First-principles data

4H-SiC in P63mc, Al on Si's site next to interstitial C, 4H polytype, charge 0, spin 1/2, on the quasi-cubic site of Si, about Cs symmetry, nucleus: C with 3 Si at 1.85 to 1.86 Å and 1 Al at 1.94 Å, 2.84 Å from the atom with the most spin, mean of 2 alike | DD-PBE0 on HSE06 geometries | isotropic ¹³C hyperfine coupling constant 12.2 MHz | anisotropic ¹³C HFC A_aniso (A∥ = A_iso + 2A_aniso) 1.34 MHz | spin-up minus spin-down electron count in the atom's Voronoi cell 0.012 electrons